Task: estimate the DFT-HSE06 result for AlSiCN (#156).
Answer: calculated band gap 4.4 eV

Q: What does DFT-r2SCAN give for Mn3Al4Si2 (#5)?
A: The calculated band gap is 0.0 eV.

Task: estimate the DFT-r2SCAN result for Y4Co (#43).
Answer: calculated band gap 0.0 eV

Q: What does DFT-HSE06 give for Li2HgSiO4 (#121)?
A: The calculated band gap is 2.7 eV.

Task: estimate the r2SCANh result for Zn2Sn2SbAs3 (#5).
Answer: calculated band gap 0.6 eV

Q: What does r2SCANh give for Sr4Sn3O10 (#64)?
A: The calculated band gap is 4.4 eV.

Q: What does DFT-r2SCAN give for CuGaSeS (#24)?
A: The calculated band gap is 0.9 eV.
As measured, CuGaSeS (I-42d) has an optical gap of 1.92 eV (absorption).

Q: What does r2SCAN+U give for ZnMnFe4O8 (F-43m)?
A: The calculated band gap is 1.3 eV.

Task: estimate the DFT-r2SCAN result for CaSeO3 (#4).
Answer: calculated band gap 4.5 eV

Q: What does revTPSS give for YAlSi (#63)?
A: The calculated band gap is 0.0 eV.

Task: estimate the r2SCAN+U result for Ga4V2O9 (#12).
Answer: calculated band gap 1.7 eV

Q: What does DFT-HSE06 give for GaAl3As4 (#215)?
A: The calculated band gap is 1.9 eV.
In the lab, Ga0.25Al0.75As (alloy, F-43m) shows a band gap of 2.0 eV (300 K, indirect, Schottky barrier photoresponse).

Task: estimate the DFT-HSE06 result for Ca5P8 (#12).
Answer: calculated band gap 1.9 eV

Q: What does an optimally tuned hybrid with spin-orbit coupling give for Cu2Ga2TeS3 (C2)?
A: The calculated band gap is 1.9 eV.

Task: estimate the DFT-HSE06 result for Ca2SBr2 (P-3m1).
Answer: calculated band gap 4.7 eV

Q: What does DFT-HSE06 give for Cu2CdSiTe2Se2 (#42)?
A: The calculated band gap is 1.2 eV.